DFT results

| Crystal | Space group | System | Method | Calculated E_g (direct) [eV] |
|---|---|---|---|---|
| VNO | P21/c | on the lattice of NbNO | B1WC | 1.389 |